Simulation summary

Ca3Y (100) surface (P4/nmm, no. 129), 9.4 Å thick film | HSE06 | density of states within about 0.2 eV of the Fermi level 1.077 states/eV per atom
GdHg, film with its surfaces parallel to the (110) planes, thickness ≈ 13 Å | PBEsol | density of states within about 0.2 eV of the Fermi level 1.488 states/eV per atom | spin polarisation near the Fermi level -12.81 % | largest spin moment on one atom 7.207 μB
Ta4VGe3 (101) surface (I4/mcm, no. 140), 11.1 Å thick film | r2SCAN | density of states within about 0.2 eV of the Fermi level 0.484 states/eV per atom
Ba8AuIn2 (001) surface (C2/m, no. 12), 22.7 Å thick film | PBEsol | density of states within about 0.2 eV of the Fermi level 1.139 states/eV per atom
Ti2TaCo3 (001) surface (Imma, no. 74), 17.6 Å thick film | HSE06 | density of states within about 0.2 eV of the Fermi level 0.362 states/eV per atom
HfPd3 (R-3m), (0001) surface, 18.3 Å film | LDA | density of states within about 0.2 eV of the Fermi level 0.146 states/eV per atom
Hf4RuRh3 (100) surface (I4/mmm, no. 139), 9.0 Å thick film | r2SCAN | density of states within about 0.2 eV of the Fermi level 0.523 states/eV per atom
ScPd, film with its surfaces parallel to the (110) planes, thickness of about 9 Å, with substitution of the outermost Sc by Y | LDA | density of states within about 0.2 eV of the Fermi level 0.808 states/eV per atom
Mn2AuN (11-20) surface (R-3m, no. 166), 8.6 Å thick film | HSE06 | density of states within about 0.2 eV of the Fermi level 0.327 states/eV per atom | spin polarisation near the Fermi level -14.59 % | largest spin moment on one atom 3.569 μB
SrCa4Mg (P4/mmm) | r2SCAN | density of states within about 0.2 eV of the Fermi level 1.039 states/eV per atom
Ag4In5, film with its surfaces parallel to the (100) planes, thickness of about 10 Å, with substitution of the outermost In by Sn | PBEsol | density of states within about 0.2 eV of the Fermi level 0.362 states/eV per atom
Ti4SnTe8 (001) surface (F-43m, no. 216), 11.2 Å thick film | r2SCAN | density of states within about 0.2 eV of the Fermi level 0.412 states/eV per atom | spin polarisation near the Fermi level 78.09 % | largest spin moment on one atom 0.954 μB